First-principles data

| formula | system | method | remark | result |
|---|---|---|---|---|
| reaction Co(tmeda)(C2H4)Cl* → Co(tmeda)Cl* + C2H4* on Al/Co-terminated CoAl(110) | tmeda: tetramethylethylenediamine | optB88-vdW//rev-vdW-DF2 | the same calculation in rev-vdW-DF2 missed its lab check; a pose with a barely broken bond is lower | forward barrier E_a,fwd, referenced to the adsorbed reactant 0.58 eV |
| adsorbate-free GaN(10-10) | neutral In atom on Ga's site, 1.32 nm² supercell | r²SCAN+rVV10 | - | average distance from the indium atom in the uppermost atomic layer to the host atoms bonded to it 2.08 Å; bond length averaged over all bonds from a second-atomic-layer In atom to the host lattice 2.11 Å; mean In–host bond length with In two atomic layers below the topmost layer 2.13 Å; mean length of the In atom's bonds to the host (in the fourth atomic layer) 2.10 Å; average In–host bond length for In in the sixth atomic layer 2.10 Å |
| atomic N adsorbed on bare α-quartz SiO2(0001), closed by siloxane bridges | coverage 0.70 per nm², reacted: NO (with O from the surface, on Si) | r²SCAN+rVV10 | not checked against measurements; other products may be lower | adsorption energy with surface reaction, referenced to the gas-phase molecule (exothermic negative) -0.31 eV |
| 4-atom Ag cluster on a single sheet of h-BN | without surface reaction | rev-vdW-DF2 | the same calculation in r2SCAN+rVV10 missed its lab check | energy of the heaped or upright form less the flat-lying form -0.15 eV |
| Mo(NH3)F6(ads) on β-Mo2N(001) (Mo/N-term.) | - | RPBE//rev-vdW-DF2 | the same calculation in rev-vdW-DF2 missed its lab check | formation energy relative to Mo(s), HF(g), NH3(g) and H2(g) -4.61 eV |
| AlCl3 adsorbed on bare Ag(111) | coverage 0.87 per nm², intact | rev-vdW-DF2 | the same calculation in r2SCAN+rVV10 missed its lab check; counts from the monomer, though the vapour can be largely dimers | adsorption energy (negative if bound) -1.05 eV |
| reaction AlH3(N(CH3)3)* → AlH2(N(CH3)3)* + H* on Al-terminated θ-CuAl2(001) precovered with 21.9 Cu per nm² | supercell area of 1.46 nm² | rev-vdW-DF2 | this method missed its lab check on clean surfaces' barriers; the surface itself rearranges; the layer rearranges into a lower form than its reference; an adsorbed state may be short-lived; it may split as it lands; the layer has a lower arrangement that the search missed; the barrier may be far too high, as the path may not begin at the reactant's lowest pose; counts from the reactant's rearranged layer; the top may be too high, as its layer is in a higher form than the reactant's; the layer is metastable | forward barrier E_a,fwd, referenced to the adsorbed reactant 0.45 eV |
| otherwise uncovered (10-10) surface of GaN | reaction NH2* → NH* + H* (decomposition of an adsorbed fragment; the group's H moves to a surface N atom that is three or more bonds from its site, and its N atom bonds to a surface Ga atom that is two bonds from its site) at two bonded surface atoms (Ga-NH2 and N-H), 1.32 nm² supercell | transition-state theory on RPBE//r²SCAN+rVV10 | r2SCAN+rVV10 missed its lab check on barriers | base-10 logarithm of the rate constant (s⁻¹) at 700 °C, with an intermediate as the initial state 5.6; base-10 logarithm of the rate constant (s⁻¹) at 900 °C, with an intermediate as the initial state 6.8; base-10 logarithm of the rate constant (s⁻¹) at 1100 °C, with an intermediate as the initial state 7.7 |